DFT results

HSE06+SOC run on BeSe4Zn3 (P-43m), holes finished: Seebeck coefficient at 300 K and a carrier concentration of 1e+18 cm⁻³ = 513 μV K⁻¹, Seebeck coefficient at 300 K and a carrier concentration of 1e+19 cm⁻³ = 317 μV K⁻¹, Seebeck coefficient at 300 K and a carrier concentration of 1e+20 cm⁻³ = 141 μV K⁻¹, Seebeck coefficient at 300 K and a carrier concentration of 1e+21 cm⁻³ = 46 μV K⁻¹
r2SCAN+SOC run on B6C (R-3m), holes (remark: The undoped crystal's own electrons and holes change the coefficient by 10 μV/K or more up to 10²¹ per cm³ at 300 K, up to 10²¹ at 600 K and up to 10²¹ at 900 K, and the second set's often at heavier doping and lower temperature too. Those values hang on the overlap, and on giving electrons and holes the same relaxation time. r2SCAN can close a real gap) finished: Seebeck coefficient at 300 K and a carrier concentration of 1e+18 cm⁻³ = 47 μV K⁻¹, Seebeck coefficient at 300 K and a carrier concentration of 1e+19 cm⁻³ = 47 μV K⁻¹, Seebeck coefficient at 300 K and a carrier concentration of 1e+20 cm⁻³ = 51 μV K⁻¹, Seebeck coefficient at 300 K and a carrier concentration of 1e+21 cm⁻³ = 56 μV K⁻¹